[r²SCAN ΔSCF on HSE06 geometries] Si(001)–Si4O5N2 interface, Si atom (bonded to 1 O at 1.68 Å and 3 Si at 2.32 to 2.36 Å; bonded to the added O; 1.0 Å into the Si from the interface) at a Si dangling bond (backed by three Si, a centre of the Pb family) with added OH (charge 0; 0.7 Å into the Si from the interface) in a stack (remark: atoms' shifts narrowly missed their lab check; one small model of the interface; the frozen core made Si's shifts 12% too large in test molecules): Si 2p BE shift (zero at the mean line inside defect-free Si) = 0.62 eV
[LAK ΔSCF on r²SCAN geometries] amorphous SiO2 between Ru(0001) electrodes with 1.1 more O per nm², Si atom (bonded to 3 O at 1.61 to 1.67 Å and 1 Si at 2.51 Å; 1.2 Å from the defect's centre; 3.5 Å into the amorphous SiO2 from the electrode's outer plane) at an O vacancy (3.8 Å into the amorphous SiO2 from the electrode's outer plane) in a stack (remark: atoms' shifts narrowly missed their lab check; one small model of the interface; the frozen core made Si's shifts 12% too large in test molecules): Si 2p core-level shift (CLS) referenced to the same atom in the defect-free cell = -0.90 eV
[PBEsol ΔSCF on HSE06 geometries] HfO2/SiO2 on Si0.75Ge0.25(001) strained to Si, Si atom (bonded to 2 H at 1.48 to 1.49 Å, 1 O at 1.64 Å and 1 Ge at 2.38 Å; bonded to the added H; 0.2 Å into the amorphous SiO2 from the Si0.75Ge0.25/SiO2 interface at the channel's lower face) at interstitial H (charge 0; spin moment 1 μB; 1.4 Å into the amorphous SiO2 from the Si0.75Ge0.25/SiO2 interface at the channel's lower face) in a stack (remark: atoms' shifts narrowly missed their lab check; one small model of the interface; the alloy is an ordered stand-in; the mean of any spin-split line; the frozen core made Si's shifts 12% too large in test molecules; includes this model's interface dipole): Si 2p XPS chemical shift relative to the average binding energy inside defect-free Si0.75Ge0.25 = 1.01 eV
[HSE06 ΔSCF on r²SCAN geometries] diamond cubic Si (Fd-3m), Pt on Si's site next to Zn on Si's site, charge 0, atom: Si with 1 Pt at 2.35 Å and 3 Si at 2.37 to 2.38 Å, 2.3 Å from the defect (remark: such values missed their lab check; one k-point can split like atoms by about 0.3 eV; the frozen core may make Si's shifts 10 to 20% too large): Si 2p core-electron binding energy shift (ΔCEBE) relative to the pristine lattice = 0.29 eV
[HSE06 ΔSCF] Si(001)–SiO2 interface, Si atom (bonded to 4 Si at 2.34 to 2.36 Å; 3.0 Å from the defect's centre; 6.5 Å into the Si from the interface) at interstitial H (charge +1; 7.0 Å into the Si from the interface) in a stack (remark: atoms' shifts narrowly missed their lab check; one small model of the interface; the frozen core made Si's shifts 12% too large in test molecules): Si 2p core-level shift (CLS) referenced to the same atom in the defect-free cell = 0.43 eV
[PBEsol ΔSCF on HSE06 geometries] orthorhombic Hf0.5Zr0.5O2(100)/amorphous SiO2 stack, Si atom (bonded to 4 O at 1.59 to 1.82 Å; 2.9 Å from the defect's centre; 6.1 Å into the amorphous SiO2 from the other interface) at an O vacancy (charge +2; 4.6 Å into the amorphous SiO2 from the interface) in a stack (remark: atoms' shifts narrowly missed their lab check; one small model of the interface; the alloy is an ordered stand-in; atoms move off their sites; the frozen core made Si's shifts 12% too large in test molecules; not converged with the cell's size): Si 2p core-level shift (CLS) referenced to the same atom in the defect-free cell = 1.39 eV, initial-state contribution to the Si 2p core-level shift relative to the same atom without the defect = 1.52 eV
[PBEsol ΔSCF on HSE06 geometries] Hf0.5Zr0.5O2/SiO2/Si(001), Si atom (bonded to 1 H at 1.45 Å and 3 O at 1.61 to 1.71 Å; bonded to the added H; 1.2 Å into the amorphous SiO2 from the SiO2/Hf0.5Zr0.5O2 interface nearest the channel's lower face) at interstitial H (charge -1; 2.2 Å into the amorphous SiO2 from the SiO2/Hf0.5Zr0.5O2 interface nearest the channel's lower face) in a stack (remark: atoms' shifts narrowly missed their lab check; one small model of the interface; the frozen core made Si's shifts 12% too large in test molecules; includes this model's interface dipole): Si 2p BE shift (zero at the mean line inside defect-free Si) = 2.52 eV, Si 2p core-level shift in the initial-state approximation, relative to the average for atoms inside the silicon in the absence of the defect = 0.65 eV, Si 2p final-state shift, referenced to the mean peak position in the interior of the pristine Si = 1.87 eV
[PBEsol ΔSCF on HSE06 geometries] HfO2/SiO2/Si(001), Si atom (bonded to 2 O at 1.63 to 1.64 Å and 2 Si at 2.37 to 2.44 Å; 4.6 Å from the defect's centre; 0.2 Å into the Si from the Si/SiO2 interface at the channel's upper face) at interstitial H (charge +1; 0.9 Å into the Si from the Si/SiO2 interface at the channel's upper face) in a stack (remark: atoms' shifts narrowly missed their lab check; one small model of the interface; the frozen core made Si's shifts 12% too large in test molecules): Si 2p BE shift (zero at the mean line inside defect-free Si) = 2.02 eV, Si 2p core-level shift in the initial-state approximation, relative to the average for atoms inside the silicon in the absence of the defect = 1.44 eV, Si 2p final-state shift, referenced to the mean peak position in the interior of the pristine Si = 0.58 eV
[HSE06 ΔSCF] monoclinic HfO2(001)/amorphous SiO2 stack, Si atom (bonded to 3 O at 1.60 to 1.64 Å and 1 N at 1.85 Å; bonded to the added N; 1.3 Å into the amorphous SiO2 from the interface) at an O vacancy with added N (charge +3; 0.6 Å into the amorphous SiO2 from the interface) in a stack (remark: atoms' shifts narrowly missed their lab check; one small model of the interface; includes a wider rearrangement of the stack; atoms move off their sites; the atoms were relaxed in a higher electronic state; the frozen core made Si's shifts 12% too large in test molecules): Si 2p core-level shift (CLS) referenced to the same atom in the defect-free cell = 1.23 eV
[r²SCAN ΔSCF on HSE06 geometries] coherently strained Si0.75Ge0.25 on (001) silicon, Si atom (bonded to 3 Si at 2.34 to 2.43 Å; 2.1 Å from the defect's centre; 7.6 Å into the Si0.75Ge0.25 from the other interface) at a Si vacancy (charge -2; 7.6 Å into the Si0.75Ge0.25 from the interface) in a stack (remark: atoms' shifts narrowly missed their lab check; one small model of the interface; the frozen core made Si's shifts 12% too large in test molecules): Si 2p XPS chemical shift relative to the average binding energy inside defect-free Si0.75Ge0.25 = -0.90 eV
[PBEsol ΔSCF on r²SCAN geometries] 4H-SiC, complex formed by substitutional N on the C site and a Si-on-C antisite (N_C–Si_C), 4H polytype, charge -1, on the C site with 4 Si at 1.89 Å and the C site with 4 Si at 1.88 to 1.90 Å, atom: Si with 4 Si at 2.16 to 2.21 Å, part of the defect (remark: such values missed their lab check; the frozen core may make Si's shifts 10 to 20% too large): Si 2p XPS chemical shift vs. the mean of all silicon sites in the defect-free crystal = -3.12 eV
[r²SCAN ΔSCF] cubic Y2O3 (#206), complex formed by substitutional Ge on the Y site and substitutional Si on the Y site (Ge_Y–Si_Y), charge +2, on the Y site with 6 O at 2.25 to 2.33 Å, atom: Si with 4 O at 1.66 to 1.69 Å, part of the defect (remark: such values missed their lab check; the frozen core may make Si's shifts 10 to 20% too large): ΔEB(Si 2p) relative to Si_Y (q = +1) = 0.03 eV, Si 2p BE shift due to initial-state effects, relative to the Si-on-Y defect at q = +1 = 0.02 eV, final-state component of the Si 2p CLS (vs. Si_Y with q = +1) = 0.01 eV
[r²SCAN ΔSCF on HSE06 geometries] amorphous InGaZnO4 capped with amorphous SiO2 (model no. 2), Si atom (bonded to 4 O at 1.58 to 1.77 Å; 3.1 Å from the defect's centre; 5.5 Å into the amorphous SiO2 from the interface) at an O vacancy with added H (charge +3; 4.6 Å into the amorphous SiO2 from the interface) in a stack (remark: atoms' shifts narrowly missed their lab check; one small model of the interface; includes a wider rearrangement of the stack; atoms move off their sites; the passivant doesn't stay bonded at the defect; the frozen core made Si's shifts 12% too large in test molecules): ΔEB(Si 2p) referenced to the average line position inside the a-SiO2 layer without the defect = 2.67 eV
[r²SCAN ΔSCF on HSE06 geometries] 4H-SiC(1-100) with an overlayer of SiO2, Si atom (bonded to 2 O at 1.64 to 1.66 Å, 1 C at 1.87 Å and 1 Si at 2.51 Å; 1.5 Å from the defect's centre; 0.4 Å into the amorphous SiO2 from the interface) at an O vacancy (charge 0; 0.3 Å into the amorphous SiO2 from the interface) in a stack (remark: atoms' shifts narrowly missed their lab check; one small model of the interface; the frozen core made Si's shifts 12% too large in test molecules; includes this model's interface dipole): Si 2p core-level shift relative to the mean binding energy inside defect-free 4H-SiC = 0.87 eV
[r²SCAN ΔSCF] zinc-blende GaAs (#216), complex formed by substitutional Se on the As site and substitutional Si on the As site (Se_As–Si_As), charge 0, atom: Si with 4 Ga at 2.37 to 2.38 Å, part of the defect (remark: such values missed their lab check; one k-point can split like atoms by about 0.3 eV; the frozen core may make Si's shifts 10 to 20% too large): ΔEB(Si 2p) relative to Si_Ga (q = +1) = -2.72 eV, Si 2p BE shift due to initial-state effects, relative to the Si-on-Ga defect at q = +1 = -2.66 eV, final-state component of the Si 2p CLS (vs. Si_Ga with q = +1) = -0.06 eV
[r²SCAN ΔSCF on HSE06 geometries] Si3N4 on polar GaN surfaces, Si atom (bonded to 4 N at 1.70 to 1.80 Å; 1.8 Å from the defect's centre; 2.6 Å into the amorphous Si3N4 from the interface at the Ga face (0001) of GaN) at an N dangling bond (backed by two Si) (charge -1; 3.2 Å into the amorphous Si3N4 from the interface at the Ga face (0001) of GaN) in a stack (remark: atoms' shifts narrowly missed their lab check; one small model of the interface; the defect has rebonded away from its first site; the frozen core made Si's shifts 12% too large in test molecules): Si 2p core-level shift (CLS) referenced to the same atom in the defect-free cell = -0.80 eV
[HSE06 ΔSCF] SiO2/strained-Si0.5Ge0.5(001) (in-plane lattice constant of Si), Si atom (bonded to 1 H at 1.46 Å and 3 O at 1.63 to 1.65 Å; bonded to the added H; 2.0 Å into the amorphous SiO2 from the interface) at interstitial H (charge -1; 2.0 Å into the amorphous SiO2 from the interface) in a stack (remark: atoms' shifts narrowly missed their lab check; one small model of the interface; the alloy is an ordered stand-in; the frozen core made Si's shifts 12% too large in test molecules; includes this model's interface dipole): Si 2p XPS chemical shift relative to the average binding energy inside defect-free Si0.5Ge0.5 = 2.66 eV
[PBEsol ΔSCF on r²SCAN geometries] monoclinic ZrO2, complex formed by substitutional Ca on the Zr site and substitutional Si on the Zr site (Ca_Zr–Si_Zr), charge -2, atom: Si with 4 O at 1.62 to 1.70 Å, part of the defect (remark: such values missed their lab check; the frozen core may make Si's shifts 10 to 20% too large): ΔEB(Si 2p) relative to Si_Zr (q = 0) = -0.62 eV
[HSE06 ΔSCF] SiO2 on Si0.75Ge0.25(001) strained to Si, Si atom (bonded to 1 H at 1.56 Å and 3 Si at 2.33 to 2.34 Å; bonded to the added H; 7.7 Å into the Si0.75Ge0.25 from the interface) at interstitial H (charge +1; 6.8 Å into the Si0.75Ge0.25 from the interface) in a stack (remark: atoms' shifts narrowly missed their lab check; one small model of the interface; the alloy is an ordered stand-in; the frozen core made Si's shifts 12% too large in test molecules): Si 2p core-level shift (CLS) referenced to the same atom in the defect-free cell = 0.93 eV
[r²SCAN ΔSCF on HSE06 geometries] coherently strained Si0.5Ge0.5 on (001) silicon, Si atom (bonded to 2 Si at 2.33 to 2.36 Å and 2 Ge at 2.39 to 2.43 Å; 3.9 Å from the defect's centre; 4.9 Å into the Si0.5Ge0.5 from the interface) at a Si vacancy (charge -1; spin moment 1 μB; 7.7 Å into the Si0.5Ge0.5 from the interface) in a stack (remark: atoms' shifts narrowly missed their lab check; one small model of the interface; the mean of any spin-split line; the frozen core made Si's shifts 12% too large in test molecules): Si 2p core-level shift (CLS) referenced to the same atom in the defect-free cell = -0.38 eV
[r²SCAN ΔSCF on HSE06 geometries] amorphous Al2O3/amorphous SiO2 heterostructure, Si atom (bonded to 4 O at 1.59 to 1.67 Å; 4.8 Å from the defect's centre; 1.3 Å into the amorphous SiO2 from the interface) at interstitial H (charge +1; 2.3 Å into the amorphous SiO2 from the interface) in a stack (remark: atoms' shifts narrowly missed their lab check; one small model of the interface; includes a wider rearrangement of the stack; the frozen core made Si's shifts 12% too large in test molecules): ΔEB(Si 2p) referenced to the average line position inside the a-SiO2 layer without the defect = 0.54 eV
[HSE06 ΔSCF] SiO2 on Si3N4, Si atom (bonded to 1 O at 1.61 Å, 2 N at 1.67 to 1.81 Å and 1 Br at 2.19 Å; bonded to the added Br; 0.7 Å into the amorphous Si3N4 from the interface) at a Si dangling bond (backed by two N and one O) with added Br (charge 0; 0.2 Å into the amorphous SiO2 from the interface) in a stack (remark: atoms' shifts narrowly missed their lab check; one small model of the interface; the frozen core made Si's shifts 12% too large in test molecules): ΔEB(Si 2p) referenced to the average line position inside the a-Si3N4 layer without the defect = 0.62 eV
[HSE06 ΔSCF on r²SCAN geometries] zinc-blende GaP (#216), substitutional Si on the P site (Si_P), charge -1, atom: Si with 4 Ga at 2.35 Å, part of the defect (remark: such values missed their lab check; one k-point can split like atoms by about 0.3 eV; the frozen core may make Si's shifts 10 to 20% too large): ΔEB(Si 2p) relative to Si_Ga (q = +1) = -3.62 eV
[r²SCAN ΔSCF] wurtzite GaN (P63mc), Ca on Ga's site next to Si on Ga's site, charge 0, atom: Si with 4 N at 1.72 to 1.80 Å, part of the defect (remark: such values missed their lab check; the frozen core may make Si's shifts 10 to 20% too large): ΔEB(Si 2p) relative to Si_Ga (q = +1) = -0.57 eV, Si 2p BE shift due to initial-state effects, relative to the Si-on-Ga defect at q = +1 = -0.59 eV, final-state component of the Si 2p CLS (vs. Si_Ga with q = +1) = 0.02 eV
[r²SCAN ΔSCF] diamond-cubic Ge, complex formed by a substitutional Bi atom and a substitutional Si atom (Bi_Ge–Si_Ge), at the measured lattice, charge +1, atom: Si with 3 Ge at 2.39 Å and 1 Bi at 2.64 Å, part of the defect (remark: such values missed their lab check; one k-point can split like atoms by about 0.3 eV; the frozen core may make Si's shifts 10 to 20% too large): ΔEB(Si 2p) relative to Si_Ge (q = 0) = 0.34 eV, Si 2p BE shift due to initial-state effects, relative to the Si-on-Ge defect at q = 0 = 0.39 eV, final-state component of the Si 2p CLS (vs. Si_Ge with q = 0) = -0.05 eV
[r²SCAN ΔSCF on HSE06 geometries] HfO2 on Si(001), Si atom (bonded to 1 O at 1.64 Å and 3 Si at 2.33 to 2.42 Å; bonded to the added O; 0.7 Å into the Si from the interface) at a Si dangling bond (backed by three Si) with added OH (charge 0; 0.5 Å into the amorphous HfO2 from the interface) in a stack (remark: atoms' shifts narrowly missed their lab check; one small model of the interface; the frozen core made Si's shifts 12% too large in test molecules): Si 2p core-level shift (CLS) referenced to the same atom in the defect-free cell = 0.58 eV
[PBEsol ΔSCF on r²SCAN geometries] bixbyite In2O3, complex formed by substitutional Si on the In site and substitutional Ti on the In site (Si_In–Ti_In), charge +2, on the In site with 6 O at 2.13 to 2.23 Å, atom: Si with 4 O at 1.68 to 1.69 Å, part of the defect (remark: such values missed their lab check; the frozen core may make Si's shifts 10 to 20% too large): ΔEB(Si 2p) relative to Si_In (q = +1) = -0.19 eV
[PBEsol ΔSCF on r²SCAN geometries] hexagonal La2O3 (P-3m1), Si on La's site next to Zr on La's site, charge +2, atom: Si with 4 O at 1.63 to 1.68 Å, part of the defect (remark: such values missed their lab check; the frozen core may make Si's shifts 10 to 20% too large): ΔEB(Si 2p) relative to Si_La (q = +1) = 0.04 eV
[HSE06 ΔSCF] SiO2 on polar GaN surfaces, Si atom (bonded to 3 O at 1.54 to 1.57 Å; 2.4 Å from the defect's centre; 2.3 Å into the amorphous SiO2 from the interface at the Ga face (0001) of GaN) at an O vacancy (charge +2; 0.7 Å into the amorphous SiO2 from the interface at the Ga face (0001) of GaN) in a stack (remark: atoms' shifts narrowly missed their lab check; one small model of the interface; the frozen core made Si's shifts 12% too large in test molecules): Si 2p core-level shift (CLS) referenced to the same atom in the defect-free cell = 2.65 eV
[r²SCAN ΔSCF on HSE06 geometries] Si(001)–Si3N4 interface, Si atom (bonded to 1 H at 1.50 Å and 3 N at 1.67 to 1.74 Å; bonded to the added H; 1.8 Å into the amorphous Si3N4 from the interface) at an N vacancy with added H (charge 0; 0.3 Å into the amorphous Si3N4 from the interface) in a stack (remark: atoms' shifts narrowly missed their lab check; one small model of the interface; atoms move off their sites; the frozen core made Si's shifts 12% too large in test molecules): Si 2p core-level shift (CLS) referenced to the same atom in the defect-free cell = -0.58 eV